Calculated properties

Formula, Symmetry, System, Method, Remark, Result
In6Al2O, Fm-3m, keeping the Sc6Al2O lattice, PBEsol+SOC, doubtful, electronic density of states near the Fermi level (within about 0.2 eV) 0.415 states/eV per atom
In4SbSe3, I4/mmm, under biaxial strain of +1% in the (001) plane, MS-PBEl, -, electronic density of states near the Fermi level (within about 0.2 eV) 0.359 states/eV per atom
CrTiSiC3, P3m1, keeping the WTiSiC3 lattice, DFT (r2SCAN), -, electronic density of states near the Fermi level (within about 0.2 eV) 0.163 states/eV per atom; spin polarization P close to the Fermi level 99.67 %; Hill shear modulus 50.95 GPa; Hill-averaged Young's modulus 137.7 GPa; C11 312.3 GPa; C12 99.26 GPa
VMn2Si, P4/mmm, under biaxial strain of +3% in the (001) plane, DFT (r2SCAN), doubtful, electronic density of states near the Fermi level (within about 0.2 eV) 0.584 states/eV per atom; mean Fermi speed 3.435 10⁵ m/s; spin polarization P close to the Fermi level -36.63 %; maximum site-projected spin moment 2.659 Bohr magnetons
LaFeC2, Cc, -, DFT-PBEsol, -, electronic density of states near the Fermi level (within about 0.2 eV) 0.643 states/eV per atom; spin polarization P close to the Fermi level -68.96 %; maximum site-projected spin moment 1.012 Bohr magnetons
Nb2AuC, P63/mmc, "(11-20) in-plane biaxial strain of +3%, no out-of-plane cell relaxation", vdW-DF-cx, -, electronic density of states near the Fermi level (within about 0.2 eV) 0.568 states/eV per atom
Pd5Ag, C2/m, -, rMS-RPBEl, -, electronic density of states near the Fermi level (within about 0.2 eV) 1.645 states/eV per atom
Hg2Mn2SeTe3, P3m1, keeping the Hg2Zn2SeTe3 lattice, DFT-PBEsol, -, electronic density of states near the Fermi level (within about 0.2 eV) 0.318 states/eV per atom; spin polarization P close to the Fermi level -62.60 %; maximum site-projected spin moment 4.215 Bohr magnetons